First-principles data

With PET-OMat-S (machine-learned potential), we obtain for AgCuPbSiTe4 [I-4] a softest optical mode frequency at q = 0 (negative if unstable) of 16.01 cm^-1.